First-principles data

According to the RPA on the bulk modulus (on r²SCAN's orbitals), Mg3InN [Pm-3m] has a RPA bulk modulus of 75.2 GPa.